First-principles data

Ga5P2AsSb2 (space group R3m) by r2SCAN meta-GGA (remark: without LO-TO splitting) → highest phonon wavenumber at q = 0 (without LO–TO splitting) 358 cm-1
GaAlP2 (space group R3m, #160) by HSE06 hybrid DFT (remark: without LO-TO splitting) → highest phonon wavenumber at q = 0 (without LO–TO splitting) 460 cm-1